PBEsol on HSE06 geometries gives P-site Ga in zinc-blende InP (space group F-43m) (charge +3, spin 1/2, about Cs symmetry, nucleus: P with 4 In at 2.56 to 2.59 Å, 3.21 Å from the atom with the most spin, mean of 2 alike) (remark: this charge is never the stable one; the isotropic part lacks core polarization; in a test radical the isotropic part was over 25% off the all-electron value) an isotropic ³¹P hyperfine coupling a of 113 MHz and an axial ³¹P hyperfine coupling b (A∥ = a + 2b) of 25.4 MHz.
G0W0@ωB97X-D3(BJ)//ωB97X-D3(BJ) gives gaseous In(NEtMe)3 (name: tris(ethylmethylamido)indium) (remark: not checked against measurements) a binding energy of occupied level 2 (counted from the highest, with levels of like energy grouped) of 7.8 eV, a binding energy of occupied level 3 (counted from the highest, with levels of like energy grouped) of 8.2 eV, a binding energy of occupied level 4 (counted from the highest, with levels of like energy grouped) of 10.3 eV, a binding energy of occupied level 5 (counted from the highest, with levels of like energy grouped) of 10.6 eV, a binding energy of occupied level 6 (counted from the highest, with levels of like energy grouped) of 12.3 eV and a binding energy of occupied level 7 (counted from the highest, with levels of like energy grouped) of 12.4 eV.
r2SCAN molecular dynamics gives the recoil ejection of Si from the surface of α-cristobalite SiO2(101) surface with 4.9 F atoms per nm² (Si sitting 2.44 Å below the top atom, 4-fold coordinated to substrate O, one run after a 32.23 eV kick straight out along the normal, lateral cell area 1.63 nm², 0 K) a gain in potential energy (at 3.71 fs) of 4.31 eV, a gain in potential energy (at 7.8 fs) of 7.22 eV, a gain in potential energy (at 11.4 fs) of 9.08 eV, a gain in potential energy (at 16.03 fs) of 12.47 eV, a gain in potential energy (at 21.25 fs) of 15.40 eV and a gain in potential energy (at 27.21 fs) of 18.66 eV.
one-shot HSE06 on r2SCAN+rVV10 orbitals and geometries predicts that an isolated slab of 10 cation layers cleaved from bulk rutile TiO2 (P42/mnm) along the (001) plane (2×2 (84 Å²), 4×[O ⟶ 2 F] on each face) (remark: not checked against measurements; one-shot gaps come out too wide in this compound; the k-mesh can miss a band edge) has an electron affinity (from the bulk band edge, mean of both faces) of 5.50 eV.
RPBE on rescaled r2SCAN geometries gives a free-standing 2.98 nm thick (001) film of TiSi2 (space group Fddd) (with a the shortest axis and c the longest, 14 atomic layers, with 5.1 N atoms/nm² adsorbed in an ordered layer on the top face, 300 K, current along [1-10]) (remark: not checked against measurements; functionals differ widely on its moments) a ballistic conductance per width of 18.3 G₀/nm, a ballistic conductance per cross-sectional area of 0.469 ×10¹⁵ S/m², a ratio to the bulk's ballistic conductance per area of 0.765, a ratio to the bulk's conductivity (at the same constant relaxation time) of 0.543 and a ratio to the clean film's ballistic conductance (along the same crystal direction) of 1.00.
HSE06 (partly with r2SCAN force constants) + T-matrix and Boltzmann transport gives a Co interstitial in diamond-cubic Ge (q = +1, S = 2/2, without phonon–carrier scattering, n_def = 1×10²⁰ cm⁻³) (remark: the same calculation in r2SCAN missed its lab check on dopants that give free carriers; leaves out scattering by the defect's spin or reorientation) a reduction of the lattice thermal conductivity at 300 K of 19 % and an added thermal resistivity at 300 K of 3.6 m K/kW.
r2SCAN molecular dynamics gives one impact of a neutral 50 eV Ne atom on p(2×2)-reconstructed clean Si(100) with buckled dimers (incident perpendicular to a 0 K slab, targeted 0.1 Å from the uppermost Si atom, undeflected path passing 0.10 Å from a top Si atom and 1.82 Å from one 1.4 Å below the top, depths positive below and negative above the uppermost host atom) (remark: the pseudopotentials make the closest collision's repulsion too low; the slab is thin for this impact; one trajectory, not a mean) a depth of the projectile (at 0.6 fs) of -3.27 Å, a depth of the projectile (at 3.6 fs) of -2.62 Å, a depth of the projectile (at 6.6 fs) of -1.97 Å, a depth of the projectile (at 9.6 fs) of -1.32 Å, a depth of the projectile (at 13.3 fs) of -0.76 Å and a depth of the projectile (at 16.6 fs) of -0.71 Å.
RPBE//rev-vdW-DF2 predicts that Al(N(CH3)2)3Cl(a) → Al(N(CH3)2)2Cl(a) + N(CH3)2(a) on Al-terminated D0_23-type ZrAl3(110) (remark: this method puts whole depositions too far uphill) has a reaction energy (each species adsorbed separately) of -1.41 eV.
HSE06 hybrid DFT gives an N vacancy with added 2 H near the interface of Al2SiO5 on GaN(0001) (1.5 Å into the GaN from interface 1, the Ga face, (0001), of GaN against Al2SiO5) (remark: one site in one model; the defect moves or rebonds away from this site; includes a wider rearrangement of the stack; the passivant doesn't stay bonded at the defect; an unsure charge correction; not checked against measurements) a binding energy (positive if bound) relative to 2 separate atoms of interstitial H 5.1 Å into the GaN (Fermi level at the VBM of GaN) of 0.59 eV.
harmonic transition-state theory on RPBE//rev-vdW-DF2 predicts that the bond-breaking step SiH(CH3)3* → Si(CH3)3* + H* on chlorine-precovered molybdenum (110), 8.0 Cl nm⁻² (1.12 nm² surface supercell) (remark: the layer rearranges into a higher form than its reference, and a lower one may exist; may be too fast, as any rise to the separated fragments isn't counted) has a log10 of the reaction probability per collision from the gas (300 °C, if the layer doesn't block it) of -21.1.
r2SCAN on HSE06 geometries gives Cl on O's site next to Si on Al's site in α-Al2O3 (space group R-3c) (charge +1, spin 1/2, about C1 symmetry, nucleus: O with 1 Si at 1.68 Å and 3 Al at 1.88 to 2.12 Å, 1.68 Å from the atom with the most spin) (remark: this charge is never the stable one) a quadrupole coupling eQVzz/h of ¹⁷O of -2.77 MHz and a net spin on the atom (in its Voronoi cell) of 0.053 electrons.
transition-state theory on rev-vdW-DF2 with r2SCAN+rVV10's prefactor gives one Ta atom adsorbed on a monolayer of h-BN (remark: the same calculation in r2SCAN+rVV10 missed its lab check on barriers; a closer site of lower spin may have been missed; functionals disagree on its spin; only a scale, as the barrier is under 3 kT) a rate per path of hopping in the easiest direction (100 °C) of 3.3e+10 s⁻¹, a rate per path of hopping in the easiest direction (250 °C) of 7.2e+10 s⁻¹ and a rate per path of hopping in the easiest direction (400 °C) of 1.1e+11 s⁻¹.
LAK ΔSCF on r2SCAN geometries predicts that an O atom (neighbours In at 2.07 Å (which has 5 O), In at 2.10 Å (6 O), In at 2.10 Å (5 O)) in a-InGaZnO (In:Ga:Zn = 3:1:1) (defect-free quenched configuration #5) (remark: not checked against measurements; a learned potential made the glass) has a core-level O 1s binding-energy shift (relative to its element's mean in the defect-free film) of -0.62 eV.
PBEsol ΔSCF on r2SCAN+rVV10 geometries predicts that a C atom (in C2H8NSi; bonded to 3 H and N; one of 2 alike) of reacted SiH3(NMe2) (split into C2H8NSi (on Al and N) and H (on Al)) on bare AlN(10-10) (coverage 1.08 per nm²) (remark: not checked against measurements; other products may be lower) has a core-level C 1s binding-energy shift (relative to C bonded to 3 H and N in gaseous SiH3(NMe2)) of -0.35 eV.
r2SCAN+rVV10 gives ZB ZnS containing 33.3% magnesium (cation basis) (zero stress, one Zn32Mg16S48 special quasirandom structure (SQS)) a volume per cation site of 40.73 Å³.
r2SCAN meta-GGA predicts that a defect pair of Ga-site Be and a H interstitial in CuAu-I ordered In0.5Ga0.5As (space group P-4m2) ((001) layers occupied alternately by In and Ga (in practice a mostly random solid solution), charge q = 0) has a Bader charge of As (mean over 2 atoms 2.5 Å from the defect's centre, the lower in value of 2 sorts there) of -1.02 e, a Bader charge of As (one atom 2.5 Å from the defect's centre, the higher in value of 2 sorts there) of -0.26 e, a Bader charge of As (one atom 2.7 Å from the defect's centre) of -1.03 e, a Bader charge of Ga (one atom 3.9 Å from the defect's centre) of 0.68 e, a Bader charge of In (mean over 2 atoms 4.0 Å from the defect's centre) of 0.70 e and a Bader charge of Ga (one atom 4.1 Å from the defect's centre) of 0.69 e.
DD-PBE0 on HSE06 geometries gives a defect pair of Hf-site Y and a Cu interstitial in monoclinic HfO2 (space group P21/c) (charge -1, spin 1/2, about C1 symmetry, nucleus: O with 1 Cu at 1.97 Å and 3 Hf at 2.12 to 2.16 Å, 1.97 Å from the atom with the most spin) (remark: this charge is never the stable one) an isotropic ¹⁷O hyperfine coupling a of -29.9 MHz, an axial ¹⁷O hyperfine coupling b (A∥ = a + 2b) of -12.1 MHz, a quadrupole coupling eQVzz/h of ¹⁷O of -1.67 MHz and a net spin on the atom (in its Voronoi cell) of 0.073 electrons.
r2SCAN meta-GGA predicts that the F-43m InSb host with silicon incorporated at 6.25% of the antimony lattice positions (9.0×10²⁰ cm⁻³) (periodically arranged neutral impurities, cell dimensions from r2SCAN+rVV10 for the undoped crystal, no spin-orbit interaction) (remark: not checked against measurements) has a number of free holes per dopant of 1.
optB86b-vdW on r2SCAN geometries predicts that solute V atoms in Ni2Si (space group Pnma) (chemical potentials bounded by the elemental phases or spontaneous vacancy formation, competing compounds not considered) (remark: not checked against measurements) has an equilibrium activation energy of diffusion as an interstitial, from its most stable site (Ni-rich) of 4.52 eV and an equilibrium activation energy of diffusion as an interstitial, from its most stable site (Si-rich) of 4.53 eV.
HISS gives O-site C in hexagonal La2O3 (space group P-3m1) (total magnetization (μB): 1 for q = -1, 0 for q = -2) (remark: this method missed its lab check) a transition level above valence band (-1/-2) of 4.37 eV and a transition level below conduction band (-1/-2) of 1.53 eV.
HSE06 on r2SCAN geometries gives amorphous Al2O3 with one added Au atom (E_F halfway between the valence and conduction band edges) (remark: not checked against measurements; a learned potential made the glass) a most stable charge state of 1 e.
ωB97M-V//ωB97X-D3(BJ) predicts that the gas-phase dissociative electron attachment e⁻ + B(NH2)(NHtBu)2 → B(NH2)(NHtBu)⁻ + NHtBu (remark: not checked against measurements) has a thermochemical threshold energy at 0 K of 4.89 eV.
LAK on r2SCAN geometries predicts that wurtzite CdS (P63mc) with Br on 6.25% of the S sites (1.2×10²¹ cm⁻³) (periodic array of neutral dopants, at the undoped r2SCAN+rVV10 lattice, no spin-orbit coupling) (remark: not checked against measurements) has a Fermi level above the conduction band edge (undoped host with as many electrons in jellium) of 1.286 eV.
collision-limit rate theory on ωB97M-V//ωB97X-D3(BJ) predicts that the homogeneous gas reaction in which HfHCl3 and BH3 swap ligands to yield HfH2Cl2 and BH2Cl (remark: not checked against measurements; no saddle was found, and the real rate may be far lower; the pair may be trapped as a complex) has a log10 of an upper bound on the rate constant in cm³ molecule⁻¹ s⁻¹ (100 °C, high-pressure limit) of -23.7, a log10 of an upper bound on the rate constant in cm³ molecule⁻¹ s⁻¹ (200 °C, high-pressure limit) of -20.4, a log10 of an upper bound on the rate constant in cm³ molecule⁻¹ s⁻¹ (300 °C, high-pressure limit) of -18.2 and a log10 of an upper bound on the rate constant in cm³ molecule⁻¹ s⁻¹ (400 °C, high-pressure limit) of -16.7.
PBEsol at r2SCAN's lattice gives a defect pair of Si-site B and Si-site Mg in 4H-SiC (space group P63mc) (4H polytype, charge 0, C1 symmetry, local vibrational mode: the 2nd highest of 3, in a phonon gap) (remark: its lab check passed, but had no case like this; the ground state's spin is unsure) a harmonic wavenumber of 691 cm-1.
r2SCAN meta-GGA gives V_O + S near the interface of a-HfO2 on a-In2O3 (0.6 Å from interface 1 on the amorphous In2O3 side) (remark: one site in one model; shallow levels aren't counted; the passivant doesn't stay bonded at the defect; includes a wider rearrangement of the stack; a more oxidized form may be more stable) a stable charge with the Fermi level at the VBM of amorphous In2O3 of 6 e.
PBEsol ΔSCF on HSE06 geometries predicts that a Si atom (bonded to 3 Si at 2.35 to 2.43 Å and 1 Hf at 3.15 Å; 0.0 Å from the defect's centre; 0.3 Å into the Si from the interface) at a Si dangling bond (backed by three Si) (charge -1; 0.3 Å into the Si from the interface) in a stack of Si(001)–HfO2 interface (remark: atoms' shifts narrowly missed their lab check; one small model of the interface; the frozen core made Si's shifts 12% too large in test molecules) has a core-level Si 2p binding-energy shift (relative to the mean line inside the Si without the defect) of -0.76 eV, an initial-state part of the Si 2p shift (relative to the mean line inside the Si without the defect) of -0.65 eV and a final-state (screening) part of the Si 2p shift (relative to the mean line inside the Si without the defect) of -0.11 eV.
r2SCAN+rVV10 predicts that the band of the C-H stretch of CH3 bonded to two Si (the highest in wavenumber of 3 such; one mode per cell) at the reacting site after the step SiMe3(NMe2) → SiMe3* + NMe2* on bare (0001) surface of β-Si3N4 (1.5 nm² supercell) (remark: such values missed their lab check in r2SCAN+rVV10; the product may have lower forms) has a harmonic wavenumber of 3140 cm-1, an anharmonic wavenumber (Morse estimate) of 2925 cm-1 and a harmonic wavenumber with D in place of H of 2319 cm-1.
transition-state theory on RPBE with r2SCAN+rVV10's prefactor gives a titanium adatom on tungsten (100) (remark: the same calculation in r2SCAN+rVV10 missed its lab check on barriers) a rate per path of hopping in the second easiest direction (25 °C) of 5.5e-09 s⁻¹, a rate per path of hopping in the second easiest direction (100 °C) of 8.6e-05 s⁻¹, a rate per path of hopping in the second easiest direction (250 °C) of 5.2 s⁻¹ and a rate per path of hopping in the second easiest direction (400 °C) of 2300 s⁻¹.
HSE06 on r2SCAN geometries predicts that an O atom (bonded to 3 In and 1 Ga; 2.26 Å from the defect) at interstitial H (charge -1; as a hydroxyl; nearest metals Zn at 2.5 Å, In at 2.6 Å, In at 2.7 Å, In at 2.7 Å and In at 2.7 Å) in amorphous InGaZnO4 (cooled at 3 K/ps) (remark: such values missed their lab check; a learned potential made the glass; metals trap two of the electrons, and in HSE06 such forms are almost never as stable as charge +1; includes a lasting rearrangement of the glass) has a quadrupole coupling C_Q of ¹⁷O of -3.94 MHz.
r2SCAN meta-GGA predicts that an O atom (bonded to 3 In and 1 Zn; 3.58 Å from the defect) at interstitial H (charge -1; as H on metal; nearest metals Zn at 1.7 Å, In at 1.9 Å, In at 2.7 Å, In at 3.3 Å and Ga at 3.3 Å) in a-InGaZnO (In:Ga:Zn = 5:1:3) (remark: such values missed their lab check; a learned potential made the glass; usually not the lowest form at this charge) has a quadrupole coupling C_Q of ¹⁷O of 1.70 MHz and a field-gradient asymmetry η of 0.66.
binary-encounter-Bethe (BEB) theory on G0W0 levels//ωB97X-D3(BJ) predicts that gaseous TaF2 (name: tantalum difluoride) (remark: not checked against measurements; a ground state's spin is unsure) has a peak total electron-impact ionization cross section of 7.66 Å² and an electron energy at the peak of the ionization cross section of 85 eV.